* gaseous SbMe, name: methylantimony: G0W0@ωB97X-D3(BJ)//ωB97X-D3(BJ) (remark: not checked against measurements) binding energy of occupied level 1 (counted from the highest, with levels of like energy grouped) 8.3 eV, binding energy of occupied level 2 (counted from the highest, with levels of like energy grouped) 9.9 eV, binding energy of occupied level 3 (counted from the highest, with levels of like energy grouped) 10.5 eV, binding energy of occupied level 4 (counted from the highest, with levels of like energy grouped) 14.4 eV, binding energy of occupied level 5 (counted from the highest, with levels of like energy grouped) 15.3 eV, binding energy of occupied level 6 (counted from the highest, with levels of like energy grouped) 16.8 eV
* gaseous ZrCl2(OH)2, name: dichlorodihydroxozirconium: G0W0@ωB97X-D3(BJ)//ωB97X-D3(BJ) (remark: not checked against measurements) binding energy of occupied level 1 (counted from the highest, with levels of like energy grouped) 11.4 eV, binding energy of occupied level 2 (counted from the highest, with levels of like energy grouped) 11.7 eV, binding energy of occupied level 3 (counted from the highest, with levels of like energy grouped) 12.1 eV, binding energy of occupied level 4 (counted from the highest, with levels of like energy grouped) 12.3 eV, binding energy of occupied level 5 (counted from the highest, with levels of like energy grouped) 12.6 eV, binding energy of occupied level 6 (counted from the highest, with levels of like energy grouped) 12.8 eV
* gaseous In(MeCp), name: (methylcyclopentadienyl)indium: G0W0@ωB97X-D3(BJ)//ωB97X-D3(BJ) binding energy of occupied level 1 (counted from the highest, with levels of like energy grouped) 8.2 eV
* gaseous (SiH2O)3, name: cyclotrisiloxane: G0W0@ωB97X-D3(BJ)//ωB97X-D3(BJ) binding energy of occupied level 1 (counted from the highest, with levels of like energy grouped) 11.3 eV, binding energy of occupied level 2 (counted from the highest, with levels of like energy grouped) 12.1 eV, binding energy of occupied level 3 (counted from the highest, with levels of like energy grouped) 12.8 eV, binding energy of occupied level 4 (counted from the highest, with levels of like energy grouped) 14.2 eV, binding energy of occupied level 5 (counted from the highest, with levels of like energy grouped) 14.3 eV, binding energy of occupied level 6 (counted from the highest, with levels of like energy grouped) 15.6 eV
* gaseous MoCl2, name: molybdenum dichloride: G0W0@ωB97X-D3(BJ)//ωB97X-D3(BJ) (remark: not checked against measurements) binding energy of occupied level 1 (counted from the highest, with levels of like energy grouped) 8.8 eV, binding energy of occupied level 2 (counted from the highest, with levels of like energy grouped) 9.1 eV, binding energy of occupied level 3 (counted from the highest, with levels of like energy grouped) 9.9 eV, binding energy of occupied level 4 (counted from the highest, with levels of like energy grouped) 11.8 eV, binding energy of occupied level 5 (counted from the highest, with levels of like energy grouped) 12.2 eV, binding energy of occupied level 6 (counted from the highest, with levels of like energy grouped) 12.7 eV
* gaseous RuF3(OH), name: trifluoro(hydroxo)ruthenium: G0W0@ωB97X-D3(BJ)//ωB97X-D3(BJ) (remark: not checked against measurements; a ground state's spin is unsure) binding energy of occupied level 1 (counted from the highest, with levels of like energy grouped) 12.1 eV, binding energy of occupied level 2 (counted from the highest, with levels of like energy grouped) 12.4 eV, binding energy of occupied level 3 (counted from the highest, with levels of like energy grouped) 12.9 eV, binding energy of occupied level 4 (counted from the highest, with levels of like energy grouped) 12.9 eV, binding energy of occupied level 5 (counted from the highest, with levels of like energy grouped) 13.1 eV, binding energy of occupied level 6 (counted from the highest, with levels of like energy grouped) 13.3 eV
* gaseous ZnCl(NH2), name: amidochlorozinc: G0W0@ωB97X-D3(BJ)//ωB97X-D3(BJ) binding energy of occupied level 1 (counted from the highest, with levels of like energy grouped) 9.9 eV
* gaseous Sc(allyl)3, name: tris(allyl)scandium: G0W0@ωB97X-D3(BJ)//ωB97X-D3(BJ) (remark: not checked against measurements) binding energy of occupied level 1 (counted from the highest, with levels of like energy grouped) 7.7 eV, binding energy of occupied level 2 (counted from the highest, with levels of like energy grouped) 7.8 eV, binding energy of occupied level 3 (counted from the highest, with levels of like energy grouped) 8.0 eV, binding energy of occupied level 4 (counted from the highest, with levels of like energy grouped) 11.0 eV, binding energy of occupied level 5 (counted from the highest, with levels of like energy grouped) 12.2 eV, binding energy of occupied level 6 (counted from the highest, with levels of like energy grouped) 12.8 eV
* gaseous SiBr(OMe)2, name: bromodimethoxosilicon: G0W0@ωB97X-D3(BJ)//ωB97X-D3(BJ) (remark: not checked against measurements) binding energy of occupied level 1 (counted from the highest, with levels of like energy grouped) 8.4 eV, binding energy of occupied level 2 (counted from the highest, with levels of like energy grouped) 10.9 eV, binding energy of occupied level 3 (counted from the highest, with levels of like energy grouped) 11.4 eV, binding energy of occupied level 4 (counted from the highest, with levels of like energy grouped) 11.7 eV, binding energy of occupied level 5 (counted from the highest, with levels of like energy grouped) 12.0 eV, binding energy of occupied level 6 (counted from the highest, with levels of like energy grouped) 12.3 eV
* gaseous GaCl2(dmae), name: dichloro(2-dimethylaminoethoxo)gallium: G0W0@ωB97X-D3(BJ)//ωB97X-D3(BJ) binding energy of occupied level 1 (counted from the highest, with levels of like energy grouped) 10.1 eV